antiperovskite Mn3AlN: calculated and measured properties

### Band gap
| source | value | notes |
|---|---|---|
| expt. | 0 eV | a metal, no gap |
| optB88-vdW | 0.00 eV | calculated |
| GGA-PBE | 0.00 eV | calculated |
| SCAN | 0.00 eV | calculated |
| GGA-PBEsol | 0.00 eV | calculated |
| revPBE | 0.00 eV | calculated |

### Lattice constant a
| source | value | notes |
|---|---|---|
| expt. | 3.854 Å | polycrystal, 298 K, XRD |
| GGA-PBEsol | 3.724 Å | calculated |